YAgS2 [P3m1], (11-20) surface, 4.0 Å film by PBEsol → valence band maximum below the vacuum level 5.53 eV
Ti₃FeIr₂ intermetallic [#123], (110)-oriented surface, 10.3 Å film by vdW-DF → N(E) within ~0.2 eV of E_F 0.905 states/eV per atom